PET-OMat-S (machine-learned potential) gives the (0001) surface of TaSi (space group P63/mmc) (9.8 Å film) a surface formation energy of 1.3 J/m^2.
BLYP predicts that the (110) surface of CoPt2Ni (space group Pmmm) (8.6 Å film) has a net magnetization of 0.8 μB per atom.
PBEsol gives a neutral Al vacancy (next to 2 Co, 4 Ir and 2 Ni) in Al4 Co2 Ir1 Ni1 (space group Pmm2) (32-atom simulation cell) (remark: doubtful) a net spin magnetisation per cell of 1.27 Bohr magnetons.
r²SCAN predicts that the (010) facet of Al4 Ta1 Ti1 (space group Amm2) (film thickness 5.8 Å) has a surface formation energy of 2.0 J/m^2.